DFT results

Calculations on a Ga dangling bond (backed by three N) with Si in place of the Ga near the interface of SiO2 on the polar faces of GaN (0.6 Å into the GaN from interface 1, the Ga face, (0001), of GaN against SiO2) with TASK (remark: one site in one model; shallow levels aren't counted) yield a most stable defect charge state with the Fermi energy at the valence-band maximum of GaN of 2 e and a stable charge state for the Fermi level at the GaN conduction band minimum of 0.00 e.

With HSE, we obtain for an N vacancy near the interface of Si3N4 on the polar faces of GaN (1.5 Å into the amorphous Si3N4 from interface 1, the Ga face, (0001), of GaN against Si3N4, at a site bonded to 1 Ga + 2 Si) (remark: one site in one model; shallow levels aren't counted; the defect moves or rebonds away from this site) a most stable defect charge state with the Fermi energy at the valence-band maximum of GaN of 1 e and a stable charge state for the Fermi level at the GaN conduction band minimum of -1 e.

Calculations on an O vacancy near the interface of Al2O3 on GaN(0001) (3.1 Å into the amorphous Al2O3 from interface 1, the Ga face, (0001), of GaN against Al2O3, at a site bonded to 3 Al) with TASK (remark: one site in one model; shallow levels aren't counted; a lower structure may be missing) yield a most stable defect charge state with the Fermi energy at the valence-band maximum of GaN of 2 e and a stable charge state for the Fermi level at the GaN conduction band minimum of 0.00 e.